First-principles data

Calculations on monoclinic CdSnO₃ in C2/m (biaxially strained by -1% in the (010) plane) with GGA-PBE yield an energy relative to the unstrained cell of 1.941 meV/atom and a mean in-plane stress, positive in tension of -1.907 GPa.
With CHGNet 0.3.0+D3(BJ) (machine-learned potential), we obtain for monoclinic Cs₂Ni₂Cl₃I₃ in Cm (under uniaxial strain of -0.5% in the [001] direction) (remark: doubtful) an energy relative to the unstrained cell of 0.061 meV/atom and a uniaxial stress, positive in tension of -0.121 GPa.
With PET-MAD-S 1.6 (machine-learned potential), we obtain for tetragonal Ga₂AlPAs₂ in I4̄m2 (biaxially strained by +3% in the (001) plane) an energy relative to the unstrained cell of 13.13 meV/atom and a mean in-plane stress, positive in tension of 3.132 GPa.
With PET-OMat-S (machine-learned potential), we obtain for hexagonal ordered Si₀.₅Ge₀.₅ in P6̄m2 (biaxially strained by -0.5% in the (101̄0) plane) an energy relative to the unstrained cell of 0.596 meV/atom and a mean in-plane stress, positive in tension of -0.858 GPa.
Calculations on trigonal Mg₃SeTe₂ in P3m1 (biaxially strained by -0.5% in the (0001) plane) with r2SCAN+D4 yield an energy relative to the unstrained cell of 0.398 meV/atom and a mean in-plane stress, positive in tension of -0.384 GPa.
Calculations on monoclinic TaNbO₅ in P2/m (-1.5% (010) biaxial strain, out-of-plane dimension fixed) with PET-OMAD-S+D3(BJ) (machine-learned potential) yield an energy relative to the unstrained cell of 9.417 meV/atom and a mean in-plane stress, positive in tension of -8.758 GPa.
Calculations on trigonal MgS in P3m1 (biaxially strained by -1% in the (0001) plane) with r²SCAN yield an energy relative to the unstrained cell of 1.571 meV/atom and a mean in-plane stress, positive in tension of -1.119 GPa.
Calculations on trigonal Te in P3121 (+3% uniaxial strain along [1-100]) with PBE+D3 yield an energy relative to the unstrained cell of 2.069 meV/atom and a uniaxial stress, positive in tension of 0.770 GPa.
Calculations on rhombohedral LiAgTa₂O₆ in R3 (biaxially strained by -1% in the (0001) plane) with MACE-MPA-0 (machine-learned potential) yield an energy relative to the unstrained cell of 1.738 meV/atom and a mean in-plane stress, positive in tension of -2.396 GPa.
With GGA-PBEsol, we obtain for Rb3CuO2 in P21/c (+2.25% shear strain between [100] and [010]) an energy relative to the unstrained cell of 0.404 meV/atom and a shear stress of 0.243 GPa.
With GGA-PBE, we obtain for monoclinic ordered Ga₀.₅Al₀.₅Sb in Cm (under uniaxial strain of +1.5% in the [010] direction) an energy relative to the unstrained cell of 1.447 meV/atom and a uniaxial stress, positive in tension of 1.107 GPa.
With PET-OMAD-S (machine-learned potential), we obtain for trigonal AgCuAl in P3m1 (+2.4% uniaxial deformation along [0001], cell otherwise fixed) an energy relative to the unstrained cell of 5.308 meV/atom and a uniaxial stress, positive in tension of 4.718 GPa.